Computed values

| crystal | system | functional | remark | final-state length of the newly formed Si–F bond [angstrom] | final-state length of the newly formed N–P bond [angstrom] |
|---|---|---|---|---|---|
| β-Si3N4(0001) surface with 6.0 NH2 groups and 6.0 NH groups per nm² | etch step (*N)2SiF2 + PF3(g) → (*N)SiF3 + *N(PF2) (PF3 breaking the Si-N back bond; once the site has reacted with 1 HF; the site also has a dative bond to *NH2), simulation box with 1.50 nm² in-plane area | r2SCAN+rVV10 | other bonds change too | 1.71 | 1.82 |